Computed values

- trigonal ordered ZnS₀.₅Se₀.₅ (P3m1, trigonal), Sb_Se (site 2 of 4), Sb doping level: 25%: DFT (r2SCAN) lattice constant a 3.895 Å, lattice constant c 26.29 Å, mean distance from the doped site to its 4 nearest neighbours 2.622 Å, change in volume per atom 2.187 %
- tetragonal SnPbSeS (I-4m2, tetragonal): DFT (PBE) (remark: doubtful: it includes the strain energy of another functional's geometry) energy of mixing from SnPbSe2 and SnPbS2 in the P4/mmm structure 7.958 meV/atom
- NiFe (P-6m2), (11-20) surface, 6.2 Å film: DFT (PBEsol) work function 4.36 eV
- hexagonal CoPd(11-20) (P-6m2, hexagonal), d_slab = 6.6 Å: DFT (PBE) work function 4.39 eV
- triclinic LaB₂O₄Br (P-1, triclinic): r2SCAN+rVV10 computed band gap 4.06 eV
- monoclinic HfZrTiMoSi₈ (P2, monoclinic): DFT (PBE) mean distance from Zr to its 10 nearest neighbours 2.778 Å, mean distance from Hf to its 10 nearest neighbours 2.774 Å
- w-BN(11-20), d_slab = 12.7 Å: SevenNet-0 (machine-learned potential) surface energy 2.41 J/m²
- HfZr2TiN4 (R3m), neutral Zr-on-Ti antisite, 32-atom cell: DFT (PBEsol) density of states within about 0.4 eV of the Fermi level 0.326 states/eV per atom